{"formula": "vacuum-separated HfO2 (001) slab containing 2 cation layers and constructed from the monoclinic structure (space group P21/c)", "case": "after adsorption of 2 H2O per 26 Å² on each of the two surfaces", "xc": "LDA on r2SCAN+rVV10 geometries", "remark": "the same calculation in r2SCAN+rVV10 missed its lab check", "surface energy (mean of both faces, relative to the crystal and free H2O at 0 K) [J/m2]": -0.41, "total-energy change on adsorption per H2O added to the pristine slab (negative if stabilizing) [eV]": -2.119}
{"formula": "vacuum-separated ZrO2 (011) slab containing 8 cation planes and constructed from the antipolar orthorhombic structure (space group Pbca)", "case": "indices for (a, b, c) = (10.1, 5.3, 5.1) Å, 3 H2O(ads) per 74 Å² on each side", "xc": "LDA on r2SCAN+rVV10 geometries", "remark": "the same calculation in r2SCAN+rVV10 missed its lab check", "surface energy (mean of both faces, relative to the crystal and free H2O at 0 K) [J/m2]": 0.49, "total-energy change on adsorption per H2O added to the pristine slab (negative if stabilizing) [eV]": -2.142}
{"formula": "polar o-phase (Pca21) Hf0.5Zr0.5O2 (010) film with 4 layers of metal ions and vacuum on both sides", "case": "P ∥ c, alternating Hf/Zr planes, 2 H2O(ads)/27 Å² on each face", "xc": "r2SCAN on r2SCAN+rVV10 geometries", "remark": "the same calculation in r2SCAN+rVV10 missed its lab check", "surface energy (mean of both faces, relative to the crystal and free H2O at 0 K) [J/m2]": -0.14, "total-energy change on adsorption per H2O added to the pristine slab (negative if stabilizing) [eV]": -1.727}